{"formula": "second transition state in the aqueous cleavage of the Si-H bond of Si(GeH3)(SiH3)2-H (a cluster model of SiGe) by HF", "case": "3 further explicit waters, etchant at 1 mol/L, associative path; at this point: Si-H breaks and H transfer", "xc": "B3LYP-D4/C-PCM", "Si–H distance to the leaving group [angstrom]": 1.847, "imag. freq. (abs. value) [cm⁻¹]": 631}
{"formula": "gas-phase reaction Si(OCH3)3(CH2CH2CH3) + SiH(OSiH3)3 → SiH(OCH3)2(CH2CH2CH3) + Si(OCH3)(OSiH3)3", "case": "second reactant: a molecular model of a hydride; surface modeled: silica", "xc": "ωB97X-D3(BJ)", "length of the new silicon–hydrogen bond in the first reaction product [angstrom]": 1.49, "Mayer bond order between the newly bonded Si and H atoms in the first product": 0.96, "Hirshfeld charge q(Si) in the first product [e]": 0.45, "distance between the newly bonded Si and O atoms in the second product [angstrom]": 1.62, "Mayer bond order of the new Si-O bond in the second product": 1.24, "Hirshfeld partial charge on Si at the reaction center of the second product [e]": 0.60}
{"formula": "third transition state in the aqueous cleavage of the Si-H bond of Si(OSiH3)3-H (a cluster model of silicon's native oxide) by HF2⁻", "case": "3 further explicit waters, etchant at 1 mol/L, associative path; at this point: Si-H breaks and H transfer", "xc": "B3LYP-D4/C-PCM", "Si–H distance to the leaving group [angstrom]": 1.741, "imag. freq. (abs. value) [cm⁻¹]": 572}
{"formula": "intermediate in the aqueous cleavage of the Si-H bond of SiH(SiH3)2-H (a cluster model of silicon) by water (helped by HF)", "case": "3 further explicit waters, etchant at 1 mol/L, associative path; at this point: adduct", "xc": "B3LYP-D4/C-PCM", "Si–H distance to the leaving group [angstrom]": 1.637, "new-bond length d(Si–O) [angstrom]": 1.886, "angle of the new bond relative to the bond to the leaving group [degrees]": 176}
{"formula": "gaseous SiH3I", "xc": "PBE0-D3(BJ)", "Si-H bond length (central atom to ligand) [angstrom]": 1.480, "Si-I bond length (central atom to ligand) [angstrom]": 2.440, "central Si atomic charge from intrinsic atomic orbitals [e]": 0.50, "Q_Bader of the central Si [e]": 2.59}
{"formula": "gaseous SiH2(NsBu2)", "case": "name: (di-sec-butylamido)dihydridosilicon", "xc": "ωB97X-D3(BJ)", "Si(center)–H(ligand) distance [angstrom]": 1.495, "Si–N separation [angstrom]": 1.722, "hydrogen–silicon–hydrogen angle [degrees]": 110, "H-Si-N bond angle (min.) [degrees]": 107, "largest angle subtended at Si by H and N [degrees]": 109}
{"formula": "first transition state in the aqueous oxidation of the Si-H bond of Si(SiH3)3-H (a cluster model of silicon) by H2O2 with NH3", "case": "3 further explicit waters, etchant at 1 mol/L, its parts already together, multistep oxidation; at this point: Si-O forms", "xc": "B3LYP-D4/C-PCM", "Si–H distance to the leaving group [angstrom]": 1.547, "imag. freq. (abs. value) [cm⁻¹]": 66, "forming Si–O bond distance [angstrom]": 2.203, "entering group–reaction centre–leaving group angle [degrees]": 177}
{"formula": "the gas-phase oxidative addition Ru(cymene) + SiH4 → RuH(cymene)(SiH3)", "case": "cymene: p-cymene", "xc": "ωB97X-D3(BJ)", "Si–H distance in the product (broken bond) [angstrom]": 2.30, "product Mayer bond order for the broken silicon–hydrogen bond": 0.14, "length of the newly formed Ru–Si bond in the product [angstrom]": 2.18, "Mayer bond order (MBO) of the newly formed Ru–Si bond in the product": 1.21, "length of the newly formed Ru–H bond in the product [angstrom]": 1.61, "Mayer bond order (MBO) of the newly formed Ru–H bond in the product": 0.80}
{"formula": "intermediate in the aqueous oxidation of the Si-H bond of Si(OSiH3)3-H (a cluster model of silicon's native oxide) by HO2⁻", "case": "3 further explicit waters, etchant at 1 mol/L, multistep oxidation; at this point: adduct", "xc": "B3LYP-D4/C-PCM", "Si–H distance to the leaving group [angstrom]": 1.486}
{"formula": "first intermediate in the aqueous cleavage of the Si-H bond of Si(OH)3-H by OH⁻", "case": "3 further explicit waters, etchant at 1 mol/L, associative path; at this point: adduct", "xc": "B3LYP-D4/C-PCM", "Si–H distance to the leaving group [angstrom]": 1.546}
{"formula": "transition state in the aqueous cleavage of the Si-H bond of Si(SiH3)3-H (a cluster model of silicon) by F⁻", "case": "3 further explicit waters, etchant at 1 mol/L, direct path with no adduct; at this point: Si-F forms, Si-H breaks and H transfer", "xc": "B3LYP-D4/C-PCM", "Si–H distance to the leaving group [angstrom]": 2.386, "imag. freq. (abs. value) [cm⁻¹]": 147, "forming Si–F bond distance [angstrom]": 1.685, "entering group–reaction centre–leaving group angle [degrees]": 172}
{"formula": "first transition state in the aqueous oxidation of the Si-H bond of SiH(SiH3)2-H (a cluster model of silicon) by ClO⁻", "case": "3 further explicit waters, etchant at 1 mol/L, multistep oxidation; at this point: Si-O forms", "xc": "B3LYP-D4/C-PCM", "Si–H distance to the leaving group [angstrom]": 1.543, "imag. freq. (abs. value) [cm⁻¹]": 52, "forming Si–O bond distance [angstrom]": 2.178, "entering group–reaction centre–leaving group angle [degrees]": 176}